First-principles data

zinc-blende SiGe (F-43m), C on Si's site next to a vacancy of Ge, an ordered alloy, net spin 1 μB at charge -1 and 0 μB at charge -2; HISS + one-dimensional multiphonon theory with HSE06 coupling (remark: the same atoms are lower as another defect; such values missed their lab check badly, and real capture can be far faster); direct multiphonon capture cross-section at 300 K (electron capture at charge -1): 4.7e-16 cm²
InGaZnO4 (P2/m), pair made of nitrogen replacing oxygen and lithium replacing zinc, with its cations ordered, on the O site with 2 Ga + 2 Zn neighbours at a mean 2.03 Å, net spin 1 μB at charge -1 and 0 μB at charge -2; HISS + one-dimensional multiphonon theory with HSE06 coupling (remark: the pair isn't bound at some charges; other routes probably dominate; depends on where the coupling is taken; such values missed their lab check badly, and real capture can be far faster); direct multiphonon capture cross-section at 300 K (hole capture at charge -2): 2.2e-22 cm²